At the r2SCAN + dilute-defect thermodynamics level, monoclinic Al₈Mo₃ (C2/m) (0.2 at.% excess Mo, cell with β = 101°) (remark: this method missed its lab check on diffusion in compounds; a lower path may exist; uses lower magnetic states in which it wasn't relaxed) shows an effective activation energy of Mo vacancy diffusion along the c axis at 300 °C (formation + migration) of 7.79 eV, an effective activation energy for diffusion along c via the Al antisite-vacancy pair at 300 °C (formation + migration) of 12.61 eV and a Q_2V,eff (∥ c, 300 °C), E_f,2V + E_m,2V of 7.77 eV.